Computed values

With DFT-r2SCAN, we obtain for Sr5Au2O8 [I4/mmm] an electrons per atom (filled shells, Au 5d) of 8.8, a band centre from the valence band top (filled shells, Au 5d) of -4.28 eV, an electrons per atom (filled shells, O 2p) of 5.2 and a band centre from the valence band top (filled shells, O 2p) of -2.03 eV.
With r²SCAN+U, we obtain for Mn₂Ge₃O₈ [C2/m, No. 12] an electrons per atom (filled shells, O 2p) of 5.1 and a band centre from the valence band top (filled shells, O 2p) of -4.01 eV.
Calculations on Mn3WO6 [R-3] with r²SCAN+U yield an electrons per atom (filled shells, Mn 3d) of 5.2, a band centre from the valence band top (filled shells, Mn 3d) of -2.49 eV, an electrons per atom (filled shells, W 5d) of 3.0, a band centre from the valence band top (filled shells, W 5d) of -5.77 eV, an electrons per atom (filled shells, O 2p) of 5.1 and a band centre from the valence band top (filled shells, O 2p) of -3.90 eV.
With r²SCAN+rVV10, we obtain for GaRhSe3 [P21/m] an electrons per atom (filled shells, Ga 4s) of 1.1, a band centre from the valence band top (filled shells, Ga 4s) of -6.93 eV, an electrons per atom (filled shells, Ga 4p) of 1.7, an electrons per atom (filled shells, Rh 4d) of 8.0, a band centre from the valence band top (filled shells, Rh 4d) of -2.31 eV and an electrons per atom (filled shells, Se 4p) of 4.3.
Calculations on Ba3Mn3N5 [P-1] with DFT-r2SCAN yield an electrons per atom (filled shells, Ba 5p) of 5.9, a band centre from the valence band top (filled shells, Ba 5p) of -13.48 eV, an electrons per atom (filled shells, Mn 3d) of 5.3, a band centre from the valence band top (filled shells, Mn 3d) of -2.97 eV, an electrons per atom (filled shells, N 2p) of 4.3 and a band centre from the valence band top (filled shells, N 2p) of -3.78 eV.
Calculations on HgAgRb₂F₆ [Fm3̄m, No. 225] with DFT-r2SCAN yield an electrons per atom (filled shells, F 2p) of 5.7 and a band centre from the Fermi level (filled shells, F 2p) of -3.67 eV.
Calculations on SnTi₂N [R3m, No. 160] with DFT-r2SCAN yield an electrons per atom (filled shells, Ti 3d) of 2.8, a band centre from the Fermi level (filled shells, Ti 3d) of -2.71 eV, an electrons per atom (filled shells, Sn 5s) of 1.4, a band centre from the Fermi level (filled shells, Sn 5s) of -8.14 eV, an electrons per atom (filled shells, Sn 5p) of 2.8 and a band centre from the Fermi level (filled shells, Sn 5p) of -4.09 eV.
With DFT-r2SCAN, we obtain for ZnMgCa [Cmcm, No. 63] an electrons per atom (filled shells, Zn 3d) of 10 and a band centre from the Fermi level (filled shells, Zn 3d) of -7.35 eV.
Calculations on Zn₄La [I4/mmm, No. 139] with DFT-r2SCAN yield an electrons per atom (filled shells, La 5d) of 2.9, a band centre from the Fermi level (filled shells, La 5d) of -1.80 eV, an electrons per atom (filled shells, La 4f) of 0.2, a band centre from the Fermi level (filled shells, La 4f) of -1.35 eV, an electrons per atom (filled shells, Zn 3d) of 10 and a band centre from the Fermi level (filled shells, Zn 3d) of -7.25 eV.
Calculations on KUVO6 [P21/c] with DFT-r2SCAN yield an electrons per atom (filled shells, K 3p) of 6.0, a band centre from the valence band top (filled shells, K 3p) of -11.22 eV, an electrons per atom (filled shells, U 6d) of 1.6, a band centre from the valence band top (filled shells, U 6d) of -3.24 eV, an electrons per atom (filled shells, U 5f) of 2.6 and a band centre from the valence band top (filled shells, U 5f) of -1.69 eV.
With DFT-r2SCAN, we obtain for CuRu₂MgY₄ [R3̄m, No. 166] an electrons per atom (filled shells, Y 4d) of 2.2, a band centre from the Fermi level (filled shells, Y 4d) of -1.89 eV, an electrons per atom (filled shells, Ru 4d) of 7.6, a band centre from the Fermi level (filled shells, Ru 4d) of -1.69 eV, an electrons per atom (filled shells, Cu 3d) of 9.7 and a band centre from the Fermi level (filled shells, Cu 3d) of -3.27 eV.
With DFT-r2SCAN, we obtain for GaPd₆Fe₂ [Fmmm, No. 69] an electrons per atom (filled shells, Ga 4p) of 2.3 and a band centre from the Fermi level (filled shells, Ga 4p) of -4.19 eV.
Calculations on BiInPd₂ [P4/mmm, No. 123] with DFT-r2SCAN yield an electrons per atom (filled shells, Bi 6s) of 1.9, a band centre from the Fermi level (filled shells, Bi 6s) of -10.69 eV, an electrons per atom (filled shells, Bi 6p) of 3.0 and a band centre from the Fermi level (filled shells, Bi 6p) of -3.49 eV.
Calculations on Ni2Te3Se [C2/m] with r²SCAN+rVV10 yield an electrons per atom (filled shells, Se 4p) of 4.5 and a band centre from the Fermi level (filled shells, Se 4p) of -3.66 eV.
With DFT-r2SCAN, we obtain for Mo2OsB2 [Pnnm] an electrons per atom (filled shells, Mo 4d) of 5.1, a band centre from the Fermi level (filled shells, Mo 4d) of -3.76 eV, an electrons per atom (filled shells, Os 5d) of 6.8, a band centre from the Fermi level (filled shells, Os 5d) of -3.92 eV, an electrons per atom (filled shells, B 2p) of 2.5 and a band centre from the Fermi level (filled shells, B 2p) of -5.47 eV.
With DFT-r2SCAN, we obtain for LuPb₄Sb₃O₁₃ [R3m, No. 160] an electrons per atom (filled shells, O 2p) of 5.0 and a band centre from the valence band top (filled shells, O 2p) of -2.46 eV.